formula	symmetry	functional	result
Cd2HgSe3	P3m1	PBEsol+D3(BJ)	G<sub>VRH</sub> 11.99 GPa; isotropic Young's modulus in the Voigt–Reuss–Hill (VRH) scheme 33.82 GPa; C<sub>11</sub> 87.68 GPa; C<sub>12</sub> 57.12 GPa; C<sub>13</sub> 49.39 GPa; C<sub>33</sub> 83.93 GPa
HfFeLiO<sub>4</sub>	No. 119	SevenNet-0 (machine-learned potential)	G<sub>VRH</sub> 55.78 GPa; isotropic Young's modulus in the Voigt–Reuss–Hill (VRH) scheme 146.7 GPa; maximum zone-centre vibrational frequency of the computational cell 760.4 cm-1; VRH Poisson's ratio 0.315; longitudinal wave velocity of the polycrystalline aggregate 5.780 km s⁻¹; v<sub>t</sub> (polycrystal) 3.002 km s⁻¹